Calculated properties

According to DFT (r2SCAN), an O atom (neighbours Ga at 1.89 Å (which has 4 O), Ga at 1.91 Å (5 O), Ga at 2.05 Å (5 O); 2.55 Å from the defect) at an O vacancy (charge +2; the missing O was bonded to 3 Ga and 1 Zn; nearest metals Ga at 1.9 Å, Ga at 2.3 Å, Zn at 2.5 Å, Ga at 2.8 Å and Ga at 3.0 Å) in non-crystalline Ga-Zn oxide of metal composition Ga:Zn = 5:1 (remark: such values missed their lab check; a learned potential made the glass; includes a lasting rearrangement of the glass) has a ¹⁷O quadrupole coupling C_Q (eQV_zz/h) of 6.98 MHz and an asymmetry parameter η of the electric field gradient tensor of 0.74.
According to HSE06-D3(BJ)//r2SCAN+rVV10, the reaction N-H* + Hf(OMe)4 → N-Hf(OMe)3* + MeOH (first ligand exchange) on β-Si₃N₄ (0001) surface with NH₂ and NH densities of 6.0 and 6.0 nm⁻², respectively (1.50 nm² surface cell) (remark: r2SCAN+rVV10 missed its lab check on barriers; the path ends above the lowest product, and the step's own rise may be far lower) has an energetic span of the reaction path, desorption included (largest rise from any state to a later one) of 1.20 eV.
At the non-spin-polarized r2SCAN+rVV10//rev-vdW-DF2 level, splitting of CH₂NH₂* into CH₂NH* and H* on the Ni₂Al₃(101̄1) facet (remark: the same calculation in rev-vdW-DF2 missed its lab check; these minima needn't be the lowest) shows a forward barrier height from the neighbouring reactant-side minimum to the transition state of 1.204 eV and an intrinsic reverse barrier from the local minimum adjoining the transition state on the product side of 0.825 eV.
At the PBEsol on HSE06 geometries level, the (Ca_Hf + v_O) complex in m-HfO₂ (charge +1, spin 1/2, on the O site with 3 Hf at a mean 2.08 Å, about C1 symmetry, nucleus: Hf with 7 O at 2.02 to 2.24 Å, 2.12 Å from the atom with the most spin) (remark: this charge is never the stable one; the isotropic part lacks core polarization) shows a ¹⁷⁷Hf isotropic hyperfine parameter a_iso of -13.7 MHz and a ¹⁷⁷Hf dipolar HFC A_dip (A∥ = A_iso + 2A_dip) of -0.29 MHz.
At the DFT (r2SCAN) level, the Sb_Hf defect in HfZrO₄ in Pc (spin state with total moment 1 μB for defect charge -2 and 0 μB for defect charge -3, metastable form of the defect at charge -3) (remark: one charge is never the lowest (negative U); the same atoms are lower as another defect; the host also self-traps holes; such values missed their lab check) shows a PL FWHM (0 K, hole capture, initial charge -3) of 0.44 eV.
According to DFT (r2SCAN), an O atom (bonded to 3 Ga; 3.09 Å from the defect) at an O vacancy (charge 0; the missing O was bonded to 4 Ga; nearest metals Ga at 1.9 Å, Ga at 1.9 Å, Ga at 2.4 Å, Ga at 2.8 Å and Ga at 3.1 Å) in non-crystalline In-Ga oxide of metal composition In:Ga = 1:5 (remark: such values missed their lab check; a learned potential made the glass; includes a lasting rearrangement of the glass) has a ¹⁷O quadrupole coupling C_Q (eQV_zz/h) of 5.51 MHz and an asymmetry parameter η of the electric field gradient tensor of 0.44.
According to r2SCAN+rVV10 on r2SCAN geometries, the recoil ejection of F from the surface of fluorinated α-Al2O3(0001), with 15.3 bridging F per nm², then modified (O replaced by 2 F: 0.7 per nm²) (F recoil perpendicular to and away from the surface, outermost site, 1 F–Al surface bond, cell area 1.37 nm², 0 K) (remark: not checked against measurements) has a rigid dissociation energy for loss of neutral F (no atoms relaxed) of 7.06 eV.
At the HSE06 on r2SCAN geometries level, an O atom (bonded to 3 In and 1 Zn at 2.13 to 2.27 Å) in amorphous In-Ga-Zn oxide (In:Ga:Zn = 10:1:1) (defect-free, quenched sample 6) (remark: such values missed their lab check; a learned potential made the glass) shows a ¹⁷O quadrupole coupling C_Q (eQV_zz/h) of 3.04 MHz.
According to HSE06-D3(BJ)//r2SCAN+rVV10, the etch step (*O)3Si(OCH3) + HF(g) + H2O(g) → (*O)3SiF + CH3OH(g) + H2O(g) (HF replacing OCH3, with H2O as the proton's relay) on α-cristobalite SiO₂(101) at 4.9 OCH₃/nm² (1.63 nm² surface cell) (remark: r2SCAN+rVV10 missed its lab check on barriers) has an energy barrier from the adsorbed reactants to the transition state of 1.06 eV, a transition-state energy relative to the separated reactants of -0.03 eV, a transition-state energy relative to the adsorbed products of 0.20 eV and an overall reaction barrier, taken as the greatest climb from any state to a later one on the energy profile including desorption of 1.06 eV.
At the binary-encounter-Bethe (BEB) theory on Hartree-Fock orbitals with an ωB97M-V threshold level, gaseous OsH2 (name: osmium dihydride) (remark: not checked against measurements) shows a σ_ion (total, electron impact, 10 eV) of 0.241 Å² and a σ_ion (total, electron impact, 12 eV) of 0.824 Å².
At the LAK on r2SCAN geometries level, an O atom (bonded to 4 In; 3.71 Å from the defect) at interstitial H (charge +1; as a hydroxyl; nearest metals In at 2.3 Å, Ga at 2.4 Å, Ga at 2.7 Å, In at 3.0 Å and In at 3.2 Å) in non-crystalline In-Ga oxide of metal composition In:Ga = 2:1 (remark: such values missed their lab check; a learned potential made the glass) shows a ¹⁷O quadrupole coupling C_Q (eQV_zz/h) of -2.89 MHz.
At the r2SCAN+rVV10 level, the reaction Sn-O + HF → Sn-F + H-O of one molecule with one Sn-O bond in amorphous ZnSnO3 (at one 1.96 Å bond picked as typical, with the attacked Sn bonded to 5 O, and the leaving O to 1 Sn and 2 Zn at angles of 110° and 112° to the bond) (remark: a learned potential made the glass) shows a calculated gamma-point energy gap of the simulation cell before exposure to the molecule of 1.22 eV.
According to RPBE ΔSCF on r2SCAN+rVV10 geometries, a Ti atom (bonded to 4 F, and to N of the surface) of intact adsorbed TiF4 on bare TiN(100) (coverage 0.86 per nm²) (remark: not checked against measurements; less sure for a transition metal in a compound) has a Ti 2p3/2 BE shift from Ti with 4 bonded F neighbors in TiF₄ vapor (WF of the adsorbate-free surface added) of -8.88 eV.
According to rev-vdW-DF2, the band of the C-H stretch of CH bonded to two C and Pt (3 modes per cell) at the reacting site after the step Pt(MeCp)Me3 → C9H15Pt* + H* (Pt(MeCp)Me3 dissociates at a C-H bond of the ring's methyl) on Ir(111), with a quarter layer of O in fcc hollows (2×2) (cell area 1.0 nm²) (remark: such values missed their lab check in r2SCAN+rVV10; the product may have lower forms) has an intensity-weighted average harmonic wavenumber of 3138 cm-1.
At the rev-vdW-DF2 level, an ordered monolayer of the amine C6H7N (R-NH2 → RNH2*, R = phenyl) on clean Rh(111) single-crystal surface (4.6 molecules/nm², 2 per cell) (remark: this kind of calculation missed its lab check; such tilts were far too large; not every molecule is bonded to the surface) shows an average chain tilt angle with respect to the surface normal of 40 deg.
According to RPBE//r2SCAN+rVV10, the reaction Y(CH3)2* + F* → YF(CH3)2(g) at the added Y atom (originally bonded to 6 F) on YF₃(010) with an extra YF₃ formula unit (1.66 nm² surface cell) (remark: not checked against measurements) has an energy cost of releasing the etch product from the surface into the gas phase of 1.37 eV.
According to HSE06 on r2SCAN geometries, an In atom (bonded to 5 O at 2.10 to 2.23 Å) in amorphous multicomponent oxide with In, Ga and Zn cations in a mole ratio of 5:1:6 (quenched, defect-free, sample ID 7) (remark: such values missed their lab check, which had only other elements; a learned potential made the glass) has a ¹¹⁵In NMR quadrupolar coupling parameter C_Q of 180 MHz.
According to transition-state theory with Eckart tunneling on ωB97M-V//ωB97X-D3(BJ), the protolytic cleavage of a ligand from Rh(CH₂CHCH₂)(CO)₂ by CH₃C(O)OH yielding Rh(CH₃C(O)O)(CO)₂ and CH₃CHCH₂ in the gas phase (remark: this method missed its lab check on rates; part of the path wasn't followed, so the barrier may be higher) has a log10 of the per-collision reaction probability at 100 °C in the high-pressure limit of -14.8, a log10 of the per-collision reaction probability at 200 °C in the high-pressure limit of -13.1, a log10 of the per-collision reaction probability at 300 °C in the high-pressure limit of -11.9 and a log10 of the per-collision reaction probability at 400 °C in the high-pressure limit of -11.0.
At the hybrid DFT (HSE06) level, the (Li_Zn + Zn_Ga) complex in InGaZnO₄ in P2/m (Ga and Zn ordered in rows, charge -1, spin 1/2, about C1 symmetry, nucleus: In with 6 O at 2.14 to 2.25 Å, 3.11 Å from the atom with the most spin) (remark: the isotropic part lacks core polarization) shows a smallest-magnitude principal value of the ¹¹⁵In hyperfine tensor of -20.6 MHz, an A(¹¹⁵In) principal value (second largest in magnitude) of -20.7 MHz and an A(¹¹⁵In) principal value (largest in magnitude) of -21.9 MHz.
At the r2SCAN on r2SCAN+rVV10 geometries level, a C atom (bonded to H and 2 C, and to Ga of the surface; one of 2 alike) of intact adsorbed MgCp2 on clean (101̄0)-oriented GaN surface (adsorbed at an areal density of 1.01/nm²) (remark: partly dissociated, with a bond stretched by over 18%) shows a Q_Bader of C (ground state) of -0.41 e, a Q_Bader of C (final state, incl. core-hole charge) of -1.33 e, an adsorbate's uptake of Bader electrons in response to core ionisation (overstates the charge transfer) of 0.29 and a CLS_max − CLS_min for C 1s over like atoms (initial state) of 0.06 eV.
According to LAK on r2SCAN geometries, an O atom (neighbours In at 2.15 Å (which has 5 O), In at 2.16 Å (5 O), In at 2.27 Å (4 O), In at 2.33 Å (6 O); 2.94 Å from the defect) at an O vacancy (charge 0; the missing O was bonded to 3 In; nearest metals In at 1.9 Å, In at 2.0 Å, In at 2.3 Å, In at 2.5 Å and In at 3.4 Å) in amorphous-phase In₂O₃ (remark: such values missed their lab check; a learned potential made the glass; it may ionize in a larger cell; includes a lasting rearrangement of the glass) has a ¹⁷O quadrupole coupling C_Q (eQV_zz/h) of -1.75 MHz and an asymmetry parameter η of the electric field gradient tensor of 0.25.
According to DFT (r2SCAN), zinc blende ZnO co-doped with 25% Na and 25% Al on the cation sites (0 GPa, Zn₂₄Na₁₂Al₁₂O₄₈ quasirandom supercell, single configuration) (remark: not checked against measurements) has a unit-cell parameter a of 4.587 Å.
At the DFT (r2SCAN) level, a Zn atom (bonded to 4 O; 3.45 Å from the defect) at an O vacancy holding one H (charge +1; as H on metal; the missing O was bonded to 1 In and 2 Zn; nearest metals Zn at 1.7 Å, Zn at 1.9 Å, In at 2.2 Å, Zn at 3.3 Å and Zn at 3.5 Å) in non-crystalline In-Zn oxide of metal composition In:Zn = 1:1 (remark: such values missed their lab check; a learned potential made the glass) shows a ⁶⁷Zn quadrupolar coupling constant C_Q of 26.0 MHz and an asymmetry parameter η of the electric field gradient tensor of 0.71.
According to PBEsol on HSE06 geometries, the (C_N + v_N) complex in BN in F4̄3m (charge state +1, total spin 1/2, point group approx. Cs) has a net spin magnetization summed over all B sites of 0.78 electrons, a net spin magnetization summed over all C sites of 0.04 electrons and a net spin magnetization summed over all N sites of 0.18 electrons.
According to DFT (LDA), wurtzite ZnO with Li on 25% of the cation sites and In on 25% of the cation sites (stress-free, one quasi-random Zn24Li12In12O48 cell, uniform polarization reversal through the layered hexagonal structure) (remark: the same calculation in r2SCAN+rVV10 missed its lab check; real films switch at far lower fields) has an intrinsic E_c from the steepest slope of the path (forward) of 6.7 MV/cm and an E_c,int from the path's maximum slope, backward direction of 7.2 MV/cm.
According to harmonic transition-state theory on optB88-vdW//rev-vdW-DF2, the reaction H2O* + F* → HF* + OH* on Ru(0001) precovered with 11.8 F per nm² (1.02 nm² cell) (remark: the same calculation in rev-vdW-DF2 missed its lab check on clean surfaces' barriers; an adsorbed state may be short-lived) has a base-10 logarithm of the per-site reverse rate constant in s⁻¹ at 300 °C and unit coverages of 8.4.
According to r2SCAN + Landauer transport, Ti at the Σ5 (210)[001] symmetric tilt grain boundary in bcc W (occupying W lattice sites, 1.11 solutes per nm²) (remark: this method missed its lab check on pure metals' clean boundaries; may not be converged) has an added area-specific resistance vs. the undoped boundary of 0.070 fΩ m², an area-specific resistance of 1.49 fΩ m², a R̄ of 55.9 % and a ballistic Landauer conductance per unit area of 0.3756 ×10¹⁵ S/m².
At the HSE06 on r2SCAN geometries level, an In atom (bonded to 6 O at 2.09 to 2.38 Å) in non-crystalline In-Zn oxide of metal composition In:Zn = 5:1 (quenched, defect-free, sample ID 6) (remark: such values missed their lab check, which had only other elements; a learned potential made the glass) shows a ¹¹⁵In NMR quadrupolar coupling parameter C_Q of 305 MHz.
At the r2SCAN ΔSCF on r2SCAN+rVV10 geometries level, a surface Ta atom (bonded to H and 10 Ta; level with the adsorbate-free surface's top heavy atom) beside reacted SiH2I2 (split into SiH (on Ta), H (on Ta) and 2 × I (on Ta)) on uncovered (110) face of tantalum (adsorbed at an areal density of 0.81/nm²) (remark: its lab check passed, but had no case like this; other products may be lower) shows a Ta 4f7/2 BE (vs. E_F, one-point calibration to experiment) of 21.89 eV, an E_B(Ta 4f7/2) − E_B(substrate Ta 4f7/2) of 0.32 eV, a Ta 4f7/2 initial-state shift vs. the substrate line of 0.42 eV and a ΔBE_final(Ta 4f7/2) vs. substrate peak of -0.10 eV.
At the B3LYP-D4/C-PCM level, the second intermediate in the aqueous cleavage of the Si-O bond of Si(OH)F2-OH by H2PO4⁻ (3 further explicit waters, etchant at 1 mol/L, associative path; at this point: adduct) shows a Si–O distance to the leaving group of 1.865 Å.
According to DFT (r2SCAN), an O atom (bonded to 1 Ga and 2 Zn; 2.50 Å from the defect) at an O vacancy (charge 0; the missing O was bonded to 2 Ga and 1 Zn; nearest metals Zn at 1.5 Å, Ga at 1.9 Å, Ga at 2.4 Å, Ga at 2.9 Å and Zn at 3.2 Å) in amorphous Ga-Zn oxide (Ga:Zn = 1:2) (remark: not checked against measurements; a learned potential made the glass; includes a lasting rearrangement of the glass; with the core hole its sign may differ) has an initial-state ΔBE(O 1s) vs. the O mean in the defect-free film of -0.35 eV and a ΔE_B(O 1s, initial state) with respect to the same site in the defect-free cell of -0.06 eV.
According to r2SCAN with a full core hole, an O atom (neighbours Zn at 1.95 Å (which has 4 O), Zn at 1.96 Å (4 O), Zn at 2.01 Å (4 O), Zn at 2.07 Å (4 O)) in non-crystalline Ga-Zn oxide of metal composition Ga:Zn = 1:5 (quenched, defect-free, sample ID 6, 1 eV broadening applied, energy calibrant: measured ZnO peak) (remark: such values missed their lab check; a learned potential made the glass) has an O K-edge onset energy (σ = 0.25 Mb) of 531.95 eV, a centre of gravity of the oxygen K-edge X-ray absorption spectrum over 528–548 eV of 538.60 eV, a location of the 1st of 3 maxima in the O K-edge absorption cross-section of 534.2 eV, an absorption peak position E_peak at the O K edge (peak 2 of 3) of 537.6 eV and an O K-edge absorption peak energy (3rd of 3 peaks) of 540.5 eV.